Calculated properties

With GFN1-xTB (tight binding), we obtain for hexagonal TiO2 in P6_222 (+1% (10-10) biaxial strain) a mean electron effective mass of 2.08 electron masses. Experimentally, unstrained TiO2 (anatase, I41/amd) has an electron mass of 1 m_e (single crystal).

Calculations on orthorhombic Li4TeSeO8 in Amm2 with SCAN yield a mean electron effective mass of 0.72 electron masses.

Calculations on CsRbYTlCl6 in F-43m with rev-vdW-DF2 yield a mean electron effective mass of 0.70 electron masses.

Calculations on orthorhombic Ba2BiNbO6 in Pmm2 with r2SCAN+rVV10 (remark: doubtful) yield a mean electron effective mass of 3.32 electron masses.

Calculations on tetragonal ordered In0.5Ga0.25Al0.25P in P-4m2 (-1% (001) biaxial strain) with GLLB-SC yield a mean electron effective mass of 0.16 electron masses.

Calculations on cubic CsPbBr3 in Pm-3m (uniaxially strained by +1.5% along [110]) with LAK (remark: doubtful: the result may have an error that comes from the set-up or the analysis) yield a mean electron effective mass of 0.27 electron masses.

Calculations on orthorhombic ScPb2NbO6 in Pmm2 (uniaxially strained by +0.8% along [010]) with PBEsol (remark: doubtful) yield a mean electron effective mass of 0.93 electron masses.

With PBEsol, we obtain for brownmillerite Sr2In2O5 in Ima2 (-0.8% uniaxial strain along [100]) a mean electron effective mass of 0.30 electron masses.

Calculations on ZrTi3O8 in C222 (+1.5% uniaxial strain along [010], other dimensions held) with PBEsol+U yield a mean electron effective mass of 0.76 electron masses.

With PBE, we obtain for orthorhombic PbGeSSe in Pmn2_1 (shear strain of +3% between the [001] and [100] directions) a mean electron effective mass of 0.21 electron masses.

With PBE, we obtain for tetragonal ordered Ga0.5Al0.5P in P-4m2 (+1% (001) biaxial strain, out-of-plane dimension fixed) (remark: doubtful) a mean electron effective mass of 0.19 electron masses.

Calculations on CdZn5S6 in P3m1 (+3% biaxial strain in the (0001) plane, other dimensions held) with PBE yield a mean electron effective mass of 0.15 electron masses.

With PBEsol, we obtain for tetragonal Na2PtH4 in I4/mmm (-3% (100) biaxial strain) a mean electron effective mass of 0.54 electron masses.

With PBEsol, we obtain for rhombohedral Ge2ZrSnO6 in R3m a mean electron effective mass of 0.73 electron masses.

Calculations on rhombohedral In3ScO6 in R3 with PBE yield a mean electron effective mass of 0.26 electron masses.

Calculations on rhombohedral NaInO2 in R-3m (+2% axial strain along [11-20] at fixed cross-section) with LAK yield a mean electron effective mass of 0.30 electron masses.

With PBE, we obtain for tetragonal Na2SbNbO6 in P4/mmm a mean electron effective mass of 0.24 electron masses.

With PBEsol, we obtain for cubic SnTiO3 in Pm-3m (remark: doubtful) a mean electron effective mass of 0.63 electron masses.

With PBEsol, we obtain for trigonal ordered CuGa0.5Al0.5O2 in P-3m1 a mean electron effective mass of 0.54 electron masses.

With LDA, we obtain for AuScBr4 in C2/m (remark: doubtful) a mean electron effective mass of 0.91 electron masses.

With PBE, we obtain for cubic NaBr in Fm-3m (constrained to the NaCl lattice) a mean electron effective mass of 0.30 electron masses.

With GFN1-xTB (tight binding), we obtain for diamond (C) (-1% (001) biaxial strain) a mean electron effective mass of 0.37 electron masses. In experiments on unstrained C (diamond, Fd-3m), the electron mass is 0.386 m_e (single crystal, conductivity, time-resolved cyclotron resonance).

Calculations on tetragonal KZn4As3 in P4/mmm with r2SCAN yield a mean electron effective mass of 0.22 electron masses.

Calculations on cubic NaLaHfPbO6 in F-43m with r2SCAN (remark: doubtful) yield a mean electron effective mass of 8.15 electron masses.

With r2SCAN+rVV10, we obtain for rhombohedral NaBiTi2O6 in R3 a mean electron effective mass of 1.51 electron masses.

Calculations on trigonal ordered Zn0.5Hg0.5S0.5Se0.5 in P3m1 (under 0.5 GPa) with GLLB-SC yield a mean electron effective mass of 0.08 electron masses.

Calculations on monoclinic ordered Sc0.25In0.5Al0.25N in C2/m with r2SCAN yield a mean electron effective mass of 0.21 electron masses.

Calculations on rhombohedral ordered InSe0.5S0.5 in R3m with r2SCAN+rVV10 yield a mean electron effective mass of 0.13 electron masses.

Calculations on trigonal ordered AlP0.5As0.5 in P3m1 with PBEsol yield a mean electron effective mass of 0.36 electron masses.

With LDA, we obtain for tetragonal KNbO3 in P4mm (remark: doubtful) a mean electron effective mass of 0.40 electron masses.

Calculations on monoclinic GeHf2N4 in Pm with PBE yield a mean electron effective mass of 0.42 electron masses.

With r2SCAN, we obtain for cubic Cs4SnPb3Br12 in Im-3m a mean electron effective mass of 0.21 electron masses.